Q: What does vdW-DF2 give for Zr(NEtMe)4 adsorbed on bare Ru(0001) (0.63 intact molecules per nm²)?
A: The shortest interfacial Zr-Ru bond, adsorbate Zr to substrate Ru is 3.01 Å.